First-principles data

Formula & Case & Functional & Remark & Adsorbate binding energy Eb (more negative = stronger binding) [eV] \\
\hline
GeH4 on partially silylated alpha-cristobalite SiO2(101) with 2.4 OSiMe3 and 2.4 OH per nm² & coverage 0.61 per nm², intact & r2SCAN+rVV10 & not checked against measurements; one of several forms of this termination & -0.28 \\